DFT results

r²SCAN with semicore states gives an In atom (bonded to 5 O at 2.06 to 2.19 Å) in low-density a-InGaZnO4 (ρ = 4.75 g/cm³) (quenched sample no. 4, free of defects) (remark: such values missed their lab check, which had only other elements; a learned potential made the glass) a ¹¹⁵In quadrupole coupling C_Q (eQV_zz/h) of 314 MHz.